formula & space group & system & method & result \\
\hline
InBP₂ & P-4m2, no. 115 & biaxial ε∥ = +1%, (001) plane & PBE & volume 18.3 Å^3/atom \\
InSc₂N₃ & P-3m1, no. 164 & - & PET-MAD-S 1.6 (machine-learned potential) & C44 106.9 GPa \\
InAgOS & P3m1, no. 156 & P = 1 GPa & PBE & volume 19.9 Å^3/atom \\
Pd₃PtGe₄ & Pm, no. 6 & - & PBE & enthalpy of formation -0.44 eV atom⁻¹ \\